According to rev-vdW-DF2, MoF/Si-terminated Mo$_3$Si(110) with an F precoverage of 5.9 nm⁻² (periodic surface cell of 1.35 square nanometres) (remark: the layer rearranges into a higher form than its reference, and a lower one may exist) has a shortest bond from adsorbate Mo to surface Mo of 2.46 Å, a shortest adsorbate-to-substrate Mo–Si bond distance of 2.55 Å and a Mo–F bond length in the adsorbate of 1.88 Å. According to rev-vdW-DF2, MoO2I2 adsorbed on Mo(321) precovered with 5.4 I per nm² (1.11 nm² cell) (remark: the layer rearranges into a higher form than its reference, and a lower one may exist) has a shortest bond from adsorbate Mo to surface Mo of 2.56 Å, a shortest adsorbate-to-substrate I–Mo bond distance of 2.79 Å, a shortest adsorbate-to-substrate O–Mo bond distance of 2.04 Å, a r$_{max}$(Mo–I), adsorbate-internal bonds of 2.79 Å and a r$_{max}$(Mo–O), adsorbate-internal bonds of 2.14 Å.